First-principles data

According to PBEsol, the (100) surface of beta-RbCrCl3 [C2/m] (18.0 Å film) (remark: not the ground state) has an electron affinity (EA) of 3.06 eV.

According to r2SCAN, the (10-11) surface of BaMg2P2O8 [P-3] (4.0 Å film) has an electron affinity (EA) of 1.76 eV.

According to SG4, a sheet of SnTeS4 [C2/m] (1 layer) has an electron affinity (EA) of 4.99 eV.

At the PBEsol level, an α-cesium perrhenate(001) slab (11.0 Å film) shows an electron affinity (EA) of 3.16 eV.

According to TASK, an ordered Rb0.5K0.5SbS2(100) slab [C2, No. 5] (15.2 Å film) has an electron affinity (EA) of 2.00 eV.

According to HSEsol, a Sc2InN3(001) slab [Cmcm, No. 63] (9.1 Å film) has an electron affinity (EA) of 2.12 eV.

According to PBEsol, the neutral point defect I_Br in a sheet of AcFBrI (36-atom cell) (remark: doubtful) has an electron affinity (EA) of 3.10 eV.

According to PBEsol, the (010) face of Cs2Se (cesium selenide) [Fdd2, No. 43] (4.8 Å film) has an electron affinity (EA) of 1.10 eV.